Calculations on an O atom (bonded to 4 In at 2.12 to 2.36 Å) in am-In2O3 (pristine structure from quench run 7) with LAK on r2SCAN geometries (remark: such values missed their lab check; a learned potential made the glass) yield a quadrupole coupling C_Q of ¹⁷O of -2.94 MHz. With LAK on r2SCAN geometries, we obtain for an O atom (bonded to 1 In and 2 Ga at 1.83 to 2.27 Å) in amorphous In-Ga oxide (In:Ga = 2:1) (defect-free, quenched sample 7) (remark: such values missed their lab check; a learned potential made the glass) a quadrupole coupling C_Q of ¹⁷O of 5.03 MHz. With HSE06 on r2SCAN geometries, we obtain for an O atom (bonded to 1 In and 2 Ga; 3.60 Å from the defect) at an O vacancy (charge +2; the missing O was bonded to 3 Ga; nearest metals Ga at 1.8 Å, Ga at 2.0 Å, Ga at 2.3 Å, Ga at 2.5 Å and Ga at 3.2 Å) in amorphous In-Ga-O with In:Ga = 1:5 (remark: such values missed their lab check; a learned potential made the glass; includes a lasting rearrangement of the glass) a quadrupole coupling C_Q of ¹⁷O of 6.56 MHz. Calculations on an O atom (bonded to 2 In and 1 Ga; 3.79 Å from the defect) at an O vacancy holding two H (charge +2; as one H on metal and a hydroxyl; the missing O was bonded to 1 Ga and 2 Zn; nearest metals Ga at 1.9 Å, Zn at 2.0 Å, Zn at 2.5 Å, Ga at 3.3 Å and Zn at 3.4 Å) in amorphous multicomponent oxide with In, Ga and Zn cations in a mole ratio of 1:1:2 with r²SCAN (remark: such values missed their lab check; a learned potential made the glass) yield a quadrupole coupling C_Q of ¹⁷O of 5.21 MHz and a field-gradient asymmetry η of 0.41. Calculations on an O atom (bonded to 1 In, 2 Ga and 1 Zn; 2.49 Å from the defect) at an O vacancy holding one H (charge -1; as H on metal; the missing O was bonded to 1 In, 1 Ga and 2 Zn; nearest metals Zn at 1.3 Å, Ga at 1.9 Å, Zn at 1.9 Å, In at 2.6 Å and Ga at 3.2 Å) in a-InGaZnO4 (cooling rate 3 K/ps) with HSE06 on r2SCAN geometries (remark: such values missed their lab check; a learned potential made the glass; it may ionize in a larger cell; metals trap two of the electrons, and in HSE06 such forms are almost never as stable as charge +1) yield a quadrupole coupling C_Q of ¹⁷O of 4.13 MHz. Calculations on an O atom (bonded to 1 In, 1 Ga and 2 Zn at 1.98 to 2.13 Å) in amorphous multicomponent oxide with In, Ga and Zn cations in a mole ratio of 2:1:2 (pristine structure from quench run 6) with LAK on r2SCAN geometries (remark: such values missed their lab check; a learned potential made the glass) yield a quadrupole coupling C_Q of ¹⁷O of -2.13 MHz. With LAK on r2SCAN geometries, we obtain for an O atom (bonded to 2 In and 2 Zn; 3.04 Å from the defect) at an O vacancy (charge 0; the missing O was bonded to 4 Zn; nearest metals Zn at 1.6 Å, Zn at 1.7 Å, Zn at 1.8 Å, Zn at 2.0 Å and Zn at 3.4 Å) in amorphous In-Zn-O with In:Zn = 1:5 (remark: such values missed their lab check; a learned potential made the glass) a quadrupole coupling C_Q of ¹⁷O of 2.42 MHz. Calculations on an O atom (bonded to 1 In, 1 Ga and 1 Zn; 3.82 Å from the defect) at interstitial H (charge +1; as a hydroxyl; nearest metals Ga at 2.4 Å, In at 2.7 Å, Ga at 3.0 Å, Zn at 3.1 Å and Ga at 3.4 Å) in amorphous multicomponent oxide with In, Ga and Zn cations in a mole ratio of 1:4:1 with HSE06 on r2SCAN geometries (remark: such values missed their lab check; a learned potential made the glass) yield a quadrupole coupling C_Q of ¹⁷O of 4.73 MHz. With HSE06 on r2SCAN geometries, we obtain for an O atom (bonded to 2 Ga and 1 Zn; 2.70 Å from the defect) at an O vacancy (charge 0; the missing O was bonded to 2 Ga and 1 Zn; nearest metals Zn at 1.4 Å, Ga at 1.7 Å, Ga at 3.0 Å, Ga at 3.1 Å and Ga at 3.4 Å) in amorphous Ga-Zn-O with Ga:Zn = 1:1 (remark: such values missed their lab check; a learned potential made the glass) a quadrupole coupling C_Q of ¹⁷O of 4.65 MHz. Calculations on an O atom (bonded to 2 Ga and 1 Zn; 2.98 Å from the defect) at interstitial H (charge -1; as H on metal; nearest metals Zn at 1.6 Å, Zn at 1.7 Å, Zn at 2.8 Å, Ga at 3.0 Å and Zn at 3.1 Å) in amorphous Ga-Zn oxide (Ga:Zn = 2:1) with HSE06 on r2SCAN geometries (remark: such values missed their lab check; a learned potential made the glass; usually not the lowest form at this charge) yield a quadrupole coupling C_Q of ¹⁷O of -6.30 MHz. With r²SCAN, we obtain for an O atom (bonded to 3 Ga; 2.48 Å from the defect) at interstitial H (charge -1; as H on metal; nearest metals Ga at 1.5 Å, Ga at 2.5 Å, Ga at 2.8 Å, Ga at 3.0 Å and Ga at 3.2 Å) in amorphous Ga2O3 (remark: such values missed their lab check; a learned potential made the glass; usually not the lowest form at this charge; includes a lasting rearrangement of the glass) a quadrupole coupling C_Q of ¹⁷O of 5.93 MHz and a field-gradient asymmetry η of 0.32. With HSE06 on r2SCAN geometries, we obtain for an O atom (bonded to 2 In, 1 Ga and 1 Zn; 3.49 Å from the defect) at interstitial H (charge -1; as a hydroxyl; nearest metals Ga at 2.6 Å, In at 2.7 Å, In at 2.7 Å, Zn at 2.8 Å and Zn at 2.8 Å) in amorphous multicomponent oxide with In, Ga and Zn cations in a mole ratio of 3:1:2 (remark: such values missed their lab check; a learned potential made the glass; metals trap two of the electrons, and in HSE06 such forms are almost never as stable as charge +1; includes a lasting rearrangement of the glass) a quadrupole coupling C_Q of ¹⁷O of 2.98 MHz. Calculations on an O atom (bonded to 1 In and 2 Ga at 1.84 to 2.12 Å) in amorphous multicomponent oxide with In, Ga and Zn cations in a mole ratio of 3:2:1 (pristine structure from quench run 7) with r2SCAN with semicore states (remark: such values missed their lab check; a learned potential made the glass) yield a quadrupole coupling C_Q of ¹⁷O of 4.49 MHz. With HSE06 on r2SCAN geometries, we obtain for an O atom (bonded to 1 Ga and 2 Zn; 2.65 Å from the defect) at an O vacancy holding one H (charge +1; as H on metal; the missing O was bonded to 1 Ga and 3 Zn; nearest metals Zn at 1.7 Å, Zn at 2.1 Å, Zn at 2.2 Å, Ga at 3.0 Å and Zn at 3.4 Å) in amorphous Ga-Zn-O with Ga:Zn = 1:5 (remark: such values missed their lab check; a learned potential made the glass) a quadrupole coupling C_Q of ¹⁷O of 4.61 MHz. Calculations on an O atom (bonded to 3 In at 2.07 to 2.08 Å) in amorphous multicomponent oxide with In, Ga and Zn cations in a mole ratio of 5:1:6 (pristine structure from quench run 5) with r2SCAN with semicore states (remark: such values missed their lab check; a learned potential made the glass) yield a quadrupole coupling C_Q of ¹⁷O of 4.76 MHz. With LAK on r2SCAN geometries, we obtain for an O atom (bonded to 3 In at 2.12 to 2.16 Å) in amorphous In-Zn oxide (In:Zn = 1:1) (defect-free, quenched sample 7) (remark: such values missed their lab check; a learned potential made the glass) a quadrupole coupling C_Q of ¹⁷O of 4.25 MHz. Calculations on an O atom (bonded to 3 Ga; 2.48 Å from the defect) at an O vacancy (charge +2; the missing O was bonded to 3 Ga; nearest metals Ga at 1.8 Å, Ga at 2.0 Å, Ga at 2.4 Å, Ga at 3.2 Å and Ga at 3.2 Å) in amorphous Ga-Zn-O with Ga:Zn = 5:1 with LAK on r2SCAN geometries (remark: such values missed their lab check; a learned potential made the glass) yield a quadrupole coupling C_Q of ¹⁷O of 5.85 MHz. With r²SCAN, we obtain for an O atom (bonded to 1 In, 1 Ga and 2 Zn; 3.02 Å from the defect) at an O vacancy with two H 3.6 and 3.9 Å away (charge +2; as one H on metal and a hydroxyl; the missing O was bonded to 1 In and 3 Zn; the metals nearest to the vacant site are Zn at 1.7 Å, Zn at 2.2 Å, Zn at 2.2 Å, In at 2.5 Å and Zn at 3.0 Å) in amorphous multicomponent oxide with In, Ga and Zn cations in a mole ratio of 2:1:3 (remark: such values missed their lab check; a learned potential made the glass) a quadrupole coupling C_Q of ¹⁷O of 4.04 MHz and a field-gradient asymmetry η of 0.88. With HSE06 on r2SCAN geometries, we obtain for an O atom (neighbours In at 2.03 Å (which has 4 O), In at 2.05 Å (4 O), In at 2.17 Å (6 O); 2.59 Å from the defect) at an O vacancy (charge +2; the missing O was bonded to 4 In; nearest metals In at 2.4 Å, In at 2.5 Å, In at 2.5 Å, In at 2.7 Å and Zn at 3.5 Å) in amorphous In-Zn-O with In:Zn = 2:1 (remark: such values missed their lab check; a learned potential made the glass) a quadrupole coupling C_Q of ¹⁷O of 3.95 MHz and a field-gradient asymmetry η of 0.16. Calculations on an O atom (bonded to 3 In and 1 Ga at 1.89 to 2.25 Å) in amorphous In-Ga-O with In:Ga = 3:1 (pristine structure from quench run 5) with r2SCAN with semicore states (remark: such values missed their lab check; a learned potential made the glass) yield a quadrupole coupling C_Q of ¹⁷O of 1.13 MHz. With r²SCAN, we obtain for an O atom (bonded to 1 In, 1 Ga and 1 Zn; 3.24 Å from the defect) at an O vacancy (charge 0; the missing O was bonded to 1 In and 2 Ga; nearest metals Ga at 1.6 Å, In at 1.9 Å, Ga at 2.4 Å, Zn at 2.8 Å and In at 3.6 Å) in amorphous multicomponent oxide with In, Ga and Zn cations in a mole ratio of 1:2:1 (remark: such values missed their lab check; a learned potential made the glass) a quadrupole coupling C_Q of ¹⁷O of 6.44 MHz and a field-gradient asymmetry η of 0.45. With r2SCAN with semicore states, we obtain for an O atom (bonded to 2 In and 1 Zn at 1.93 to 2.16 Å) in amorphous In-Zn-O with In:Zn = 5:1 (pristine structure from quench run 5) (remark: such values missed their lab check; a learned potential made the glass) a quadrupole coupling C_Q of ¹⁷O of -3.96 MHz. With r²SCAN, we obtain for an O atom (bonded to 5 Zn; to 4 Zn without the defect; 3.34 Å from the defect) at interstitial H (charge -1; as a hydroxyl; nearest metals Zn at 2.4 Å, Zn at 2.6 Å, Zn at 2.6 Å, Zn at 2.6 Å and Zn at 2.7 Å) in amorphous Ga-Zn-O with Ga:Zn = 1:2 (remark: such values missed their lab check; a learned potential made the glass; metals trap two of the electrons, and in HSE06 such forms are almost never as stable as charge +1; includes a lasting rearrangement of the glass) a quadrupole coupling C_Q of ¹⁷O of -4.18 MHz and a field-gradient asymmetry η of 0.10. Calculations on an O atom (bonded to 3 In and 1 Zn; 2.74 Å from the defect) at an O vacancy holding two H (charge 0; as two H on metals; the missing O was bonded to 3 In and 1 Ga; nearest metals Ga at 1.8 Å, In at 2.3 Å, In at 2.4 Å, In at 2.5 Å and In at 3.6 Å) in amorphous In-Ga-Zn oxide (In:Ga:Zn = 10:1:1) with r²SCAN (remark: such values missed their lab check; a learned potential made the glass; includes a lasting rearrangement of the glass; the sign means little, as η is near 1) yield a quadrupole coupling C_Q of ¹⁷O of -1.27 MHz and a field-gradient asymmetry η of 0.97.